Computed values

| formula | symmetry | method | remark | enthalpy of mixing ΔH_mix from the Pm-3m end members SrTiO3 and SrHfO3 [meV/atom] |
|---|---|---|---|---|
| Sr2HfTiO6 | Fm-3m | PBEsol | doubtful: the cell and its end members may not have kept one structure | 3.912 |